Computed values

- CCr4Ge2N (P-3m1), FM spin arrangement: DFT (r2SCAN) DOS within ~0.4 eV of E_F 0.592 states/eV per atom, near-E_F spin polarization 31.58 %, largest local magnetic moment (spin contribution) 2.656 μ_B
- hafnium boride HfB12 (Fm-3m): DFT (PBEsol) DOS within ~0.4 eV of E_F 0.098 states/eV per atom
- IrMn (P4/mmm), +2.4% shear strain between [110] and [001]: hybrid DFT (HSE06) DOS within ~0.4 eV of E_F 0.676 states/eV per atom, near-E_F spin polarization -23.22 %
- NbO (I-4m2): BEEF-vdW DOS within ~0.4 eV of E_F 0.684 states/eV per atom